First-principles data

| Formula | Space group | Case | Theory | Remark | Result |
|---|---|---|---|---|---|
| SrLaON | R3m | at 600 K | DFT (r2SCAN) | - | phonon frequency below which 50% of the heat is carried for a grain size of 100 nm 87 1/cm; phonon frequency below which 90% of the heat is carried for a grain size of 100 nm 202 1/cm |
| orthorhombic FePS | Pmn2$_{1}$ | - | DFT (r2SCAN) | without LO-TO splitting | maximum zone-center phonon frequency (no LO-TO splitting) 453 1/cm |
| triclinic potassium tin selenide K$_{2}$SnSe$_{3}$ | P$\bar{1}$ | - | r²SCAN+rVV10 | - | d$_{NN}$(Sn–Se) 2.47 angstrom; d$_{NN}$(K–Se) 3.28 angstrom |
| orthorhombic copper chromium hafnium sulfide CuCrHfS$_{4}$ | Imma | - | DFT (r2SCAN) | - | DOS-weighted average phonon frequency ω$_{av}$ 221 1/cm; Debye temperature θ$_{D}$ from the average phonon frequency 424 K; maximum phonon gap width Δω$_{max}$ 0 1/cm; vibrational zero-point energy 41.1 meV atom⁻¹; specific heat capacity at constant volume c$_{V}$ (T = 298 K) 0.371 J g⁻¹ K⁻¹ |
| P-copper(I) tetrathiomolybdate | - | - | r²SCAN + spin-orbit coupling | The undoped crystal's own electrons and holes change the coefficient by 10 μV/K or more up to 10¹⁸ per cm³ at 900 K, and the second set's often at heavier doping and lower temperature too. Those values hang on the gap, and on giving electrons and holes the same relaxation time. r2SCAN usually makes a gap too narrow. HSE06 gives these bands a gap of 1.82 eV | intrinsic conductivity per unit relaxation time (σ/τ) at T = 600 K 0.00013 ×10¹⁸ per Ω m s; intrinsic conductivity per unit relaxation time (σ/τ) at T = 900 K 0.011 ×10¹⁸ per Ω m s |
| rhombohedral yttrium ruthenium oxide Y$_{3}$RuO$_{6}$ | R$\bar{3}$ | - | hybrid DFT (HSE06) | - | optical dielectric constant 4.61; real part of the refractive index 2.15; birefringence 0.148; sub-bandgap reflectance 0.133; electronic polarizability α$_{e}$ 17.0 Å³ per formula unit |
| Na2V(SO4)F3 | P-1 | - | r²SCAN+U | - | ΔH$_{f}$ -2.49 eV per atom |
| hexagonal W-Co compound WCo$_{7}$ | P$\bar{6}$m2 | temperature: 300 K | DFT (r2SCAN) | - | cubic anharmonic force as a percentage of the harmonic force at classical thermal displacements 15; four-phonon share of heat-carrying phonon scattering in per cent 9; coherences' conductivity κ$_{C}$ as a percentage of total lattice thermal conductivity 3 |